First-principles data

At the rev-vdW-DF2 level, Ga4Se3S (Cm) shows an energy of mixing from GaSe and GaS in the P63/mmc structure of 5.664 meV/atom.